Simulation summary

According to HSE, Zn3Al2Se6 (zinc aluminum selenide) (#146) has a calculated minimum vertical band gap of 2.845 eV.
According to HSE06+D3, GeH2ClI (#33) (at 6 gigapascals) has a calculated minimum vertical band gap of 4.293 eV.
According to AM05, BaPb2Sc4O9 (barium lead scandium oxide) (#166) has a calculated minimum vertical band gap of 2.217 eV.
At the HSE level, KSiO2H (#63) (keeping the KCO2H lattice) shows a calculated minimum vertical band gap of 3.550 eV.
At the WC level, Co4P4Se3S (R3) shows a calculated minimum vertical band gap of 1.229 eV.
According to TASK, Sr2CaSe3 (strontium calcium selenide) (#63) has a calculated minimum vertical band gap of 3.338 eV.
According to GGA-PBEsol, Rb2K2AuBr2Cl (P2/m) (+2.4% biaxial strain in the (001) plane) has a calculated minimum vertical band gap of 3.276 eV.
At the PBE0 level, CO2 (P42/mnm) shows a calculated minimum vertical band gap of 10.71 eV.